At the the learned potential PET-MAD level, Nb3AuB4 in P-6m2 shows a MLIP energy of the lowest competing structure found relative to the crystal (both relaxed with the same MLIP) of 22 meV per atom.
At the the learned potential PET-MAD level, AcBiI in Cmcm shows a MLIP energy of the lowest competing structure found relative to the crystal (both relaxed with the same MLIP) of 68 meV per atom.
At the the learned potential PET-MAD level, RhZn2 in P4/mmm shows a MLIP energy of the lowest competing structure found relative to the crystal (both relaxed with the same MLIP) of -75 meV per atom.
According to the learned potential PET-MAD, PaWB2 in Pnma has a MLIP energy of the lowest competing structure found relative to the crystal (both relaxed with the same MLIP) of 121 meV per atom.